Computed values

r2SCAN run on La₃Y₂NpN₆ (C2/m) finished: La-5d N(E_F) per eV per La atom = 0.32, La-4f N(E_F) per eV per La atom = 0.036, Y-4d N(E_F) per eV per Y atom = 0.20, Np-6d N(E_F) per eV per Np atom = 0.13, Np-5f N(E_F) per eV per Np atom = 0.39, N-2p N(E_F) per eV per N atom = 0.041
r2SCAN run on FeIr5 (Cmmm) finished: Fe-3d N(E_F) per eV per Fe atom = 0.51, Ir-5d N(E_F) per eV per Ir atom = 0.75
r²SCAN+rVV10 run on Ni₅SiTe₂ (I4/mmm) finished: Ni-3d N(E_F) per eV per Ni atom = 0.53, Si-3p N(E_F) per eV per Si atom = 0.25, Te-5s N(E_F) per eV per Te atom = 0.005, Te-5p N(E_F) per eV per Te atom = 0.44
r2SCAN run on Fe₅Ge₂ (C2/m) finished: Fe-3d N(E_F) per eV per Fe atom = 0.55, Ge-4s N(E_F) per eV per Ge atom = 0.059, Ge-4p N(E_F) per eV per Ge atom = 0.23